Computed values

r2SCAN meta-GGA gives an O atom (bonded to 3 Zn; 2.81 Å from the defect) at an O vacancy holding one H (charge -1; as H on metal; the missing O was bonded to 2 In and 2 Zn; nearest metals Zn at 2.0 Å, Zn at 2.1 Å, In at 2.1 Å, In at 2.3 Å and In at 3.7 Å) in amorphous InGaZnO_x (In/Ga/Zn molar ratio 5/1/6) (remark: not checked against measurements; a learned potential made the glass; metals trap two of the electrons, and in HSE06 such forms are almost never as stable as charge +1; includes a lasting rearrangement of the glass; without the cell's charged background, about 0.2 eV higher per unit of positive charge; with the core hole its sign may differ) an initial-state O 1s binding-energy shift (relative to its element's mean in the defect-free film) of -0.38 eV and an initial-state O 1s binding-energy shift (relative to the same atom without the defect) of 0.34 eV.

CCSD(T)//ωB97X-D3(BJ) predicts that the gas-phase dissociation GaMe2(nPr) → GaMe2 + nPr (remark: not checked against measurements) has a bond dissociation energy at 0 K of 3.13 eV.